DFT results

At the r²SCAN+rVV10 level, ZnMe2 adsorbed on Si(100)-(2×1), with one OH and one H on each dimer, and every OH on the same side of the row (coverage 0.85 × 10¹⁴ cm⁻², molecular state) shows a sum of the net atomic Bader charges over the adsorbate of 0.01 e and a vacuum energy level shift on adsorption of 0.24 eV. At the ωB97M-V//ωB97X-D3(BJ) level, the electron-induced breakup of a free Si(SiCl3)Cl molecule into structurally rearranged Si(SiCl3)⁺, a neutral chlorine atom and 2 outgoing electrons (remark: not checked against measurements) shows a thermodynamic energy threshold E_thr at 0 K of 11.51 eV. At the optB88-vdW//r²SCAN+rVV10 level, the reaction Ru(cymene)(chd) → C16H21Ru* + H* (by C-H scission; Ru(cymene)(chd) = (1,3-cyclohexadiene)(p-cymene)ruthenium) at a full inhibitor layer of acetylacetone (enol) (bound by Hacac → C5H7O2* + ½ H2; 2.5 per nm²) on clean Ru(0001) surface (supercell area of 1.57 nm²) (remark: not checked against measurements; the inhibitors move aside, over an unknown barrier) shows a ΔE‡ relative to the separated reactants of 0.85 eV, a reaction barrier from the adsorbed state of 2.08 eV and a ΔE‡ shift of the TS level by the inhibitor (inhibited − uninhibited, best site on each) of 2.59 eV. According to r²SCAN with HSE06 band edges, interstitial B in GaAl7N8 (Cm) (an ordered alloy) (remark: a lower state may be missing; an unsure finite-size correction; the host's gap may be too narrow) has an E(+3/+2) - E_VBM of 2.33 eV and an E_CBM - E(+3/+2) of 2.90 eV. According to r²SCAN, B on Si's site next to a vacancy of Si in C54 TiSi2 (Fddd) (in the lowest form on its migration path) (remark: a rival form or path lies close; not checked against measurements) has an Ω_rel of -4.9 Å^3. According to r²SCAN, the point defect Ta_Ga in beta-gallium sesquioxide (C2/m) (ground-state configuration in each charge state) (remark: not checked against measurements) has an algebraically smallest eigenvalue of Pij, the elastic dipole tensor, in the +2 charge state with EF at the valence-band edge (positive if the crystal expands) of 4.4 eV, an intermediate principal double-force moment of the defect (elastic dipole, positive = expansive), charge +2, Fermi level at the top of the valence band of 8.1 eV and a largest principal elastic dipole component, q = +2, Fermi level referenced to and set at the VBM (positive sign for lattice dilation) of 8.4 eV. At the PBEsol ΔSCF on r²SCAN+rVV10 geometries level, a C atom (bonded to H, O and 2 C) of intact adsorbed AlMe2(OiPr) on bare Rh(111) (coverage 1.01 per nm²) (remark: not checked against measurements; partly dissociated, with a bond stretched by over 18%; at best metastable, as a reacted form is lower) shows a core-level C 1s binding-energy shift (relative to C bonded to H, O and 2 C in gaseous AlMe2(OiPr), after adding the adsorbate-free surface's work function) of -0.78 eV. At the rev-vdW-DF2 level, SiCl2N(CH3)2 adsorbed on Si-terminated ZrSi2(021) (axes c < a < b) shows a Bader net charge Q_ads of -0.29 e, a work function change upon adsorption at one adsorbate per 0.92 nm² of -0.48 eV and an upper end of the adsorbate's harmonic vibrational spectrum of 3035 cm-1. According to RPBE//rev-vdW-DF2, the bond scission of adsorbed Ru(CH3)Cl3 that gives RuCl3* and CH3* on the Al-terminated (100) surface of RuAl (remark: further bonds break past the saddle) has an activation energy from the adsorbed reactant of 1.13 eV. At the r²SCAN-D4//ωB97X-D3(BJ) level, the gas-phase dissociative ionization e⁻ + MoCp2F → MoCpF + Cp⁺ + 2 e⁻ (remark: not checked against measurements) shows a thermodynamic energy threshold E_thr at 0 K of 11.47 eV. According to ωB97M-V//r²SCAN+rVV10, CF on amorphous Al2O3 with 7.2 OH/nm² (coverage 0.90 × 10¹⁴ cm⁻², molecular state) (remark: not checked against measurements; one small patch, and a learned potential made the glass; the surface is metastable, as it has a lower form; at best metastable, as a reacted form is lower in r2SCAN+rVV10; a bond of the surface opens) has an adsorption energy (negative if bound) of -1.38 eV. At the r²SCAN (VASP) level, sulfur substituting for carbon at a double Shockley-type stacking fault on (0001), (6,2) in Zhdanov notation, in carborundum (P63mc) (4H stacking, Zhdanov indices ordered towards the Si face, total charge 0 e) (remark: the charge may not stay on the guest) shows a Bader charge of S at the site nearest the fault plane of -1.6 e, a minimum S–Si separation for the site nearest the fault plane of 2.185 Å, a distance of the S atom from its nominal position when occupying the site nearest the fault plane of 0.00 Å, a QTAIM charge of S at a site remote from the fault of -1.6 e, a shortest S–Si bond length far from the fault of 2.162 Å and an off-center displacement of S far from the fault of 0.07 Å. According to r²SCAN, moly disilicide (I4/mmm) (C11b, compression ∥ [100], all other σij = 0) (remark: past the first instability in r2SCAN) has a length of the most stretched Si–Si bond at 12% compressive strain of 2.655 Å, a length of the most stretched Si–Si bond at 14% compressive strain of 2.676 Å, a length of the most stretched Si–Si bond at 15.1% compressive strain of 2.690 Å, a length of the most stretched Si–Si bond at 16% compressive strain of 2.701 Å, a length of the most stretched Si–Si bond at 16.2% compressive strain of 2.574 Å and a length of the most stretched Si–Si bond at 16.5% compressive strain of 2.562 Å. According to r²SCAN + T-matrix and Boltzmann transport, Ge on Si's site in beta-Si3N4 (P63/m) (charge -2, Ge relaxed off the site, like an interstitial beside a vacancy, no free-carrier scattering, 1e20 defects/cm³, averaged over directions) (remark: this method missed its lab check on dopants that give free carriers; the defect's scattering is probably a little low; may not be converged in the phonon mesh; this method makes the pure crystal's conductivity far too high) has a phonon thermal conductivity at room temperature with defect-induced force-constant changes but no mass difference of 102 W/m·K. At the r²SCAN+rVV10//rev-vdW-DF2 level, the reaction Pt(CH3)2(CO)2(g) + SiH3CH3(g) → PtSi(s) + 2 CO(g) + 3/2 H2(g) + 3 CH3(g) (remark: this method missed its lab check, putting depositions too far uphill) shows a reaction energy without zero-point or thermal corrections of 4.37 eV, a reaction free energy at 200 °C with each gas at 1 bar of 1.05 eV, a reaction free energy at 300 °C with each gas at 1 bar of 0.46 eV and a reaction free energy at 400 °C with each gas at 1 bar of -0.13 eV. At the r²SCAN+rVV10 level, an uncharged 180° domain wall in an SnS-type monolayer of SnSe (started between two rows, two walls per 6 cells) (remark: not checked against measurements; the wall may be at a saddle, and functionals differ widely) shows a domain wall formation energy (< 0 when stripe domains are lower in energy) of 44.91 meV/Å and a ratio of the peak polar displacement between domain walls to that of the monodomain layer of 0.82.